Computed values

With LAK, we obtain for Ga2Au2ZrMg2 (R-3m, no. 166) a mean density of states in a window of roughly ±0.2 eV centred on EF of 0.376 states/eV per atom.
Calculations on GaCu2Hf2SiAs2 (P-4m2, no. 115) with HSE06 hybrid DFT yield a mean density of states in a window of roughly ±0.2 eV centred on EF of 0.175 states/eV per atom.
Calculations on Sn4Au2Co (C2/m, no. 12) with BEEF-vdW yield a mean density of states in a window of roughly ±0.2 eV centred on EF of 0.474 states/eV per atom.
Calculations on Ru4MoV5 (P4/mmm, no. 123) with optPBE-vdW yield a mean density of states in a window of roughly ±0.2 eV centred on EF of 1.316 states/eV per atom.
With LDA+SOC, we obtain for InAu2Sc3 (P4/mmm, no. 123) a mean density of states in a window of roughly ±0.2 eV centred on EF of 0.827 states/eV per atom.
With AM05, we obtain for Ta2WMoN4 (P3m1) a mean density of states in a window of roughly ±0.2 eV centred on EF of 0.307 states/eV per atom.
Calculations on CuCoTi4 (P4/mmm, no. 123) (ε_biax = +0.5% in the (110) plane) with r2SCAN meta-GGA yield a mean density of states in a window of roughly ±0.2 eV centred on EF of 0.606 states/eV per atom, a spin polarization around the Fermi energy of 3.59 %, a maximum site-projected spin moment of 1.178 Bohr magnetons, an E(ε) − E(0) of 0.392 meV per atom and an average in-plane stress (tensile positive) of 1.032 GPa.
With PBEsol+SOC, we obtain for Ba2CoNiSb2 (P-6m2) a mean density of states in a window of roughly ±0.2 eV centred on EF of 1.077 states/eV per atom, a maximum site-projected spin moment of 1.119 Bohr magnetons and a maximum on-site orbital magnetic moment (absolute value) of 0.155 Bohr magnetons.
Calculations on PtNb2S6 (C2/m) (-2.4% biaxial strain in the (001) plane) with r²SCAN+D3(BJ) yield a mean density of states in a window of roughly ±0.2 eV centred on EF of 0.150 states/eV per atom, an E(ε) − E(0) of 9.897 meV per atom and an average in-plane stress (tensile positive) of -3.377 GPa.
Calculations on NiRu8 (I4/mmm, no. 139) with WC yield a mean density of states in a window of roughly ±0.2 eV centred on EF of 1.052 states/eV per atom.
With HSE06 hybrid DFT, we obtain for Al3Co3MoTa (Pmm2, no. 25) a mean density of states in a window of roughly ±0.2 eV centred on EF of 0.304 states/eV per atom, a spin polarization around the Fermi energy of 19.17 % and a maximum site-projected spin moment of 2.003 Bohr magnetons.
Calculations on Cu8Ag (I4/mmm, no. 139) with DFT-LDA yield a mean density of states in a window of roughly ±0.2 eV centred on EF of 0.290 states/eV per atom.